Simulation summary

* hydroxylated α-cristobalite SiO₂(101) (single silanols, 4.9 OH/nm²), reaction In-O-H* + Zr(NMe2)4 → In-O-Zr(NMe2)3* + HNMe2 (next cycle's ligand exchange; following O-H* + InMe3 → O-InMe2* + CH4 and then O-InMe2* + H2O → O-InMe(OH)* + CH4 and then O-InMe(OH)* + H2O → O-In(OH)2* + CH4; the grafted In is bonded to one O and one OH of the surface), calculated in a cell of 1.63 square nanometers: r2SCAN+rVV10 (remark: the starting surface has a lower form) saddle-point distance R(H···N) of the bond formed in the reaction 1.50 Å, saddle-point distance R(Zr···O) of the bond formed in the reaction 2.14 Å, saddle-point distance R(O···H) of the bond broken in the reaction 1.10 Å, saddle-point distance R(Zr···N) of the bond broken in the reaction 2.21 Å, lower bound on the imaginary frequency of the transition state 549 cm^-1